crystal, symmetry, system, method, remark, "change in formation energy at a hydrostatic volume change of +1.5% (charge -2, Fermi level at the valence band top) [meV]", "change in formation energy at +2% biaxial strain in the (001) plane (charge -2, Fermi level at the valence band top) [meV]", "change in formation energy at +1% strain under uniaxial stress along [100] (charge -2, Fermi level at the valence band top) [meV]"
anatase titanium dioxide, "I41/amd, No. 141", "Cu at the Ti position, in its lowest form at each charge", HSE06, an unsure charge correction; the supercell may bias an open shell's anisotropy; not checked against measurements, -72, -204, -39